Simulation summary

r2SCAN ΔSCF on r2SCAN+rVV10 geometries run on AlN(0001) with 3/4 ML of F (1 ML = one per top-layer Al atom), surface Al atom (bonded to F and 3 N; 1.7 Å below the adsorbate-free surface's top heavy atom) beside intact adsorbed InMe3, coverage 1.00 × 10¹⁴ cm⁻² (remark: its lab check passed, but had no case like this; the slab has an unscreened polarization field; partly dissociated, with a bond stretched by over 18%; at best metastable, as a reacted form is lower; a bond of the surface opens) finished: final-state component of the Al 2p3/2 CLS (referenced to the substrate line) = 0.39 eV